First-principles data

Pt (111), bare, MoCl5 adsorbed on a full inhibitor layer of aniline (bound by aniline → aniline*; 1.8 per nm²), cell footprint 1.67 nm²
functional: transition-state theory on r2SCAN+rVV10
remark: not checked against measurements; with estimated vibrations
activation energy of non-dissociative desorption at 400 °C (Arrhenius): 2.37 eV
log10 of the frequency factor for molecular desorption in s⁻¹ at 400 °C: 18.2
base-10 logarithm of the rate constant for desorption of the intact molecule in s⁻¹ at 250 °C: -4.7
base-10 logarithm of the rate constant for desorption of the intact molecule in s⁻¹ at 400 °C: 0.4
base-10 logarithm of the rate constant for desorption of the intact molecule in s⁻¹ at 550 °C: 3.6

CNH on the Si/Ti-terminated C54 TiSi₂(131) surface (a < b < c setting)
functional: rev-vdW-DF2
remark: this method missed its lab check
formation energy referenced to gas-phase CH₄, NH₃ and H₂: 1.23 eV

reaction RuCl₄* + H* → RuCl₃* + HCl* on Ru/Si-terminated CsCl-type RuSi(110)
functional: r2SCAN+rVV10//rev-vdW-DF2
remark: this method puts whole depositions too far uphill
ΔE_rxn (species adsorbed separately): 0.82 eV

amorphous In-Ga-Zn oxide (In:Ga:Zn = 1:1:4), O atom (bonded to 4 Zn; 3.17 Å from the defect) at an O vacancy holding two H (charge 0; as two H on metals; the missing O was bonded to 1 Ga and 2 Zn; nearest metals Zn at 1.8 Å, Zn at 1.9 Å, Ga at 2.4 Å, Zn at 3.3 Å and Ga at 3.3 Å)
functional: r2SCAN
remark: not checked against measurements; a learned potential made the glass; with the core hole its sign may differ
initial-state O 1s core-level binding energy shift relative to the O average in the defect-free film: -0.14 eV
initial-state O 1s core-level shift (CLS) from the same atom's binding energy in the pristine structure: 0.19 eV

polar o-Hf₀.₅Zr₀.₅O₂ with 6.25% of the cations replaced by La and 1.56% of the O sites left vacant as compensation, (001) thin film, in-plane biaxial strain +2%, one Hf₁₅Zr₁₅La₂O₆₃ quasirandom supercell, homogeneous ferroelectric switching along the Pbcm path in which O²⁻ penetrates the cation planes
functional: HSE06 on r2SCAN+rVV10 geometries
remark: not checked against measurements
polarization switching barrier: 180.8 meV per formula unit

O at an interstitial site in amorphous In-Ga-Zn oxide (In:Ga:Zn = 2:3:1 at. ratio), at a site where it rests at charge 0 as a peroxide ion, with O bonded to Ga at 2.11 Å, In at 2.20 Å, In at 2.54 Å, and O bonded to Ga at 2.16 Å, In at 2.17 Å, In at 2.48 Å
functional: HSE06 (relaxed in HSE06)
remark: a learned potential made the glass; not checked against measurements, and a related check on crystals missed; one site in one model; includes a lasting rearrangement of the glass
(2-/0) level relative to the valence band maximum: 1.63 eV

rutile SnO₂ (P4₂/mnm, tetragonal), interstitial F atom
functional: r2SCAN with HSE06 band edges
remark: a lower state may be missing; the guest may have taken a host atom's site; a further charge may be stable
maximum stable charge state, q_max: 1 e

gas-phase dissociative electron attachment e⁻ + WF5(OEt) → WF5 + OEt⁻
functional: PBE0-D3(BJ)//ωB97X-D3(BJ)
remark: not checked against measurements
thermodynamic threshold (T = 0 K): 2.33 eV

fcc Al(111) capped with a thin melt-quenched TaN layer, overlayer of 43 atoms/nm², configurational average (n = 2), 111 Å² surface supercell
functional: LAK + Boltzmann transport
remark: the same calculation in r2SCAN missed its lab check; a learned potential made the layer
non-specularity 1 − p of electron scattering (0 if specular): 0.942
surface-scattering contribution to the resistivity–thickness product per surface, thick-film limit: 9.10 μΩ cm nm

initially bare Ge(100), with buckled dimers (p(2×2)), after adsorbing 1.6 F per nm², reaction F(g) → F(surface), 1.28 nm² cell
functional: rev-vdW-DF2//r2SCAN+rVV10
remark: r2SCAN+rVV10 missed its lab check on metals
average reaction energy from zero to this coverage: -4.72 eV

CdTe, Zn atom occupying a Cd lattice site, uncharged defects, concentration 1×10^20 cm^-3
functional: PBEsol (partly with r2SCAN force constants) + T-matrix and Boltzmann transport
remark: the same calculation in r2SCAN missed its lab check; a lower structure may have been missed; this charge state may not be the stable one
average inverse phonon lifetime due to defects at 0.5 THz: 0.14 ns⁻¹
average inverse phonon lifetime due to defects at 1 THz: 9.4 ns⁻¹
average inverse phonon lifetime due to defects at 1.5 THz: 33 ns⁻¹

additional lead atom in the amorphous InGaZnO₄ matrix, net charge +2, Fermi energy at midgap, cell average over ground-state sites
functional: r2SCAN
remark: not checked against measurements; a learned potential made the glass
insertion energy relative to bulk Pb: -1.88 eV
dissolution energy with respect to a free Pb atom: -4.69 eV